Within RPA@r²SCAN, 1T-NiTe2 is found to have a relative total energy (R-3m phase taken as zero) of -65.48 meV atom⁻¹.
Within DFT-LDA, TaS2 (space group Pa-3) (remark: doubtful: it includes the strain energy of another functional's geometry) is found to have a relative total energy (R-3m phase taken as zero) of 394.5 meV atom⁻¹.